Simulation summary

According to DFT (r2SCAN), Y3BiSb2 (space group Immm) has a V/N of 30.5 A^3/atom. According to hybrid DFT (HSE06), Li2AuAlAs2 (space group I-42d) has a calculated energy band gap of 0.88 eV. At the DFT (r2SCAN) level, the (101) C49 titanium disilicide surface (space group Cmcm) shows a WF of 4.24 eV. As measured, TiSi2 (Fddd) has a work function of 3.95 eV. At the DFT (r2SCAN) level, orthorhombic MgNaRbBr2Cl2 (space group Pmc21) (temperature: 300) shows a lattice contribution to the thermal conductivity at 300 K, maximized over direction (Boltzmann equation, r2SCAN functional) of 1.00 W/(m·K), a κL (avg., isotopically pure, 300 K, r2SCAN-BTE) of 0.70 W/(m·K), a 4ph scattering rate Γ_4ph normalised by the total rate for heat-carrying modes at 300 K (BTE with r2SCAN force constants) of 11.5 %, a MFP below which phonons contribute 50% of κ_lat at 300 K (r²SCAN, BTE) of 7.6 nm, a lattice thermal conductivity κa at 300 K from r2SCAN BTE calculations of 1.00 W/(m·K) and a lattice thermal conductivity along the b axis at 300 K (BTE, r2SCAN) of 0.54 W/(m·K). According to DFT (r2SCAN), the (101) C11b moly disilicide surface has a WF of 5.07 eV. In the lab, MoSi2 (I4/mmm) shows a work function of 4.5 eV. According to DFT (r2SCAN), α-stannous sulfide (space group Pnma) has a G-modulus of 19 GPa and an E-modulus of 45 GPa. Measurements on it find a shear modulus of 14.5 GPa (ultrasonic pulse echo) and a Young's modulus of 39.6 GPa (ultrasonic pulse echo). At the DFT (r2SCAN) level, orthorhombic NbTi2O (space group Cmmm) (spin-orbit: if heavy) shows a logarithmic average phonon frequency ω_log in r2SCAN, including any spin-orbit correction of 25.3 meV and a product λ⟨ω²⟩ of EPC constant and mean square phonon frequency in r2SCAN, with any SOC correction of 244 meV². According to hybrid DFT (HSE06), tetragonal lithium yttrium tetrafluoride (LiYF4) (space group I41/a) (temperature: 100) has a lattice thermal conductivity along the most conductive direction at 100 K from the Boltzmann transport equation with HSE06 of 32.22 W/(m·K), a direction-averaged LTC in the isotopically pure limit at 100 K (phonon BTE at the HSE06 level) of 28.27 W/(m·K), a Γ_4ph/Γ_total of heat-carrying modes (100 K, BTE, HSE06) of 1.4 %, a MFP below which phonons contribute 50% of κ_lat at 100 K (HSE06, BTE) of 263.6 nm, a HSE06 lattice thermal conductivity in the a direction at 100 K from the phonon BTE of 26.23 W/(m·K) and a b-axis lattice thermal conductivity at 100 K (HSE06, phonon BTE) of 26.23 W/(m·K). At the DFT (r2SCAN) level, cubic nickel triphosphide (NiP3) (space group Im-3) shows a bulk modulus K of 127 GPa. At the DFT (r2SCAN) level, monoclinic Pb2Se5 (space group C2) shows a clamped-ion permittivity ε∞ computed with the r2SCAN functional of 12.20. According to Boltzmann equation in r2SCAN+rVV10, monoclinic CdCu2GeTeSe3 (space group Cm) has a ratio of coherence conductivity κc to total lattice thermal conductivity κL at 300 K (BTE with the r2SCAN functional) of 2.69 %, an anisotropy factor κ_lat(max)/κ_lat(min) at T = 300 K from the BTE with the r2SCAN meta-GGA of 1.22, a 300 K lattice thermal conductivity (LTC) in the lowest-κ direction from r2SCAN Boltzmann transport calculations of 3.30 W/(m·K), a mean relative phonon linewidth at 300 K (BTE, r2SCAN) of 3.24 % and an average lattice thermal conductivity at 300 K (r2SCAN+rVV10) of 3.7 W/(m·K). According to DFT (r2SCAN), rhombohedral Ni8CaF24 (space group R32) has a net magnetic moment μ of 0.30 Bohr magnetons per atom. According to hybrid DFT (HSE06), Pd3Pt5Se8 (space group Pm) has a V/N of 19.7 A^3/atom. At the hybrid DFT (HSE06) level, orthorhombic ordered Tl2Hf0.5Ti0.5O3 (space group Amm2) shows a ΔHf of -1.99 eV atom⁻¹. At the DFT (r2SCAN) level, the (010) monoclinic NaC6 surface (space group P2/m) shows an E_surf of 0.11 J/m². According to r2SCAN+U, rhombohedral MnCdBi2O6 (space group R3) has a calculated smallest direct gap of 1.26 eV. At the r2SCANh level, tetragonal TiZrBi2O7 (space group P41) shows a calculated smallest direct gap of 3.88 eV, a calculated band-gap energy (incl. SOC) of 3.57 eV, a theoretical density of 7.26 g cm⁻³ and an energy relative to the most stable decomposition products of 42 meV/atom. At the r2SCAN, quasi-harmonic to first order level, orthorhombic ZrLu2O5 (space group Cmc21) shows an average linear CTE at 300 K (r2SCAN) of 4.0 ×10⁻⁶ K⁻¹, a mean linear CTE (300–1000 K, r2SCAN) of 5.1 ×10⁻⁶ K⁻¹, a Grüneisen γ (300 K, r²SCAN) of 0.84, an isochoric temperature derivative of pressure at 300 K from r2SCAN of 1.84 MPa/K, a r2SCAN a-axis CTE at 300 K of 3.9 ×10⁻⁶ K⁻¹ and an axial thermal expansivity along b at T = 300 K from r²SCAN of 2.8 ×10⁻⁶ K⁻¹. At the DFT (r2SCAN) level, CaZr2RuIn2 (space group P4/mmm) shows a V/N of 21.9 A^3/atom. At the isotropic Eliashberg theory in PBEsol level, Zr4Pd5Sb5 (space group I-4) shows an isotropic Migdal–Eliashberg critical temperature of 0.0 K. At the DFT (r2SCAN) level, tetragonal Be2CuBSe4 (space group I-42m) shows a clamped-ion permittivity ε∞ computed with the r2SCAN functional of 6.96. According to r2SCAN+rVV10, the (21-31) surface of Ti3Ru3SiP2 (space group P-62m) has an E_surf of 2.46 J/m². According to DFT (r2SCAN), monoclinic Ga2Cd2TlK3Rb2Se8 (space group P21) has a ΔHf of -1.09 eV atom⁻¹. According to r2SCAN+U, triclinic GaFeBi2O6 (space group P1) has a ΔHf of -1.64 eV atom⁻¹. According to hybrid DFT (HSE06), Ba3Al2Sb4 (space group Pnnm) has a calculated energy band gap of 0.72 eV. At the r2SCAN+rVV10 level, rhombohedral Ge2Te3 (space group R-3) shows a ΔHf of -0.05 eV atom⁻¹. At the HSE06+D3 level, tetragonal SnSrAs2 (space group I-42d) shows a calculated energy band gap of 0.86 eV. According to DFT (r2SCAN), tetragonal BiNb7 (space group P4/nmm) has a theoretical density of 9.01 g cm⁻³, an energy relative to the most stable decomposition products of 24 meV/atom, an energy of cohesion of 5.92 eV atom⁻¹ and a density of states at the Fermi energy of 1.15 per eV per atom. According to DFT (r2SCAN), the (221) tetragonal Ir3Sm5 surface (space group P4/ncc) (another cut) (remark: perhaps lowered by a distortion) has an E_surf of 1.13 J/m². According to DFT (r2SCAN), rhombohedral Al2C (space group R-3m) has a V/N of 13.2 A^3/atom. According to DFT (r2SCAN), tetragonal RuTh3AsO5 (space group P4/nmm) has a net magnetic moment μ of 0.00 Bohr magnetons per atom. At the hybrid DFT (HSE06) level, triclinic Al2Si2O7 (space group P-1) shows a ΔHf of -2.99 eV atom⁻¹. In the lab, Al2Si2O7 (metakaolinite) shows a formation enthalpy of -792.7 kcal/mol (298 K).